compound; method; remark; static ε_zz of the film (z along the normal)
orthorhombic ScAlN₂(110)/bcc Mo(110); r²SCAN+rVV10; this method missed its lab check; 10.3
hexagonal BeO(10-10)/fcc Pd(100); r²SCAN+rVV10; this method missed its lab check; 6.71
monoclinic ZrO₂(110)/fcc Au(100); r²SCAN+rVV10; this method missed its lab check; 20.9
orthorhombic Si₂CN₄(100)/cubic NiAl(110); r²SCAN+rVV10; this method missed its lab check; 5.12
tetragonal LaOBr(001)/fcc Cu(100); r²SCAN+rVV10; this method missed its lab check; 11.1
P3121 GeO2(10-10) on Im-3m Nb(110); r²SCAN+rVV10; this method missed its lab check; 6.42
trigonal SiO₂(10-10)/fluorite-type NiSi₂(110); r²SCAN+rVV10; this method missed its lab check; 4.59
orthorhombic CaZrO₃(100)/1L-MoS₂; r²SCAN+rVV10; this method missed its lab check; 27.9